| compound | space group | case | functional | remark | result |
|---|---|---|---|---|---|
| SnSSe | Pmc21 | - | r2SCAN+D3(BJ) | - | unit-cell parameter a 3.745 angstrom; b lattice parameter 6.470 angstrom; density ρ 5.152 g/cm3; mean nearest-neighbour distance 2.621 angstrom; average distance between Se and its 3 nearest neighbours 2.690 angstrom |
| La2RhBi4 | P-4m2 | neutral interstitial lanthanum, supercell size: 28 atoms, reference: pure elements | DFT-HSE06 | doubtful: it includes the strain energy of another functional's geometry | defect formation energy -0.90 eV |
| BaLa2O2 | I4/mmm | - | SevenNet-0 (machine-learned potential) | - | volume 31.8 Å³ per atom |
| TiW5Cu2 | P-4m2 | - | HSE12s | - | density of states within about 0.4 eV of the Fermi energy 0.793 states/eV per atom |